First-principles data

rhombohedral AgPO3 in R3m, no. 160; DFT-PBE; formation energy -1.19 eV per atom